crystal; space group; method; remark; conduction-band effective mass [m_e]
cristobalite-type germania; P4_12_12; PBEsol; -; 0.45
Rb3Te2Se; P3; r²SCAN; -; 0.27
V2FeNiSn2; I-42d; r²SCAN; -; 1.36
CdAg2P2S6; C2/c; r2SCAN+D3(BJ); -; 0.29
PtKCsTe2; Imm2; HISS; doubtful; 0.47
SnGeSTe; Pm; r2SCAN+rVV10; -; 0.31
W2S3Se; Cm; optB88-vdW; doubtful; 0.54
Pt2ZrS2Se4; Cm; optB88-vdW; -; 0.41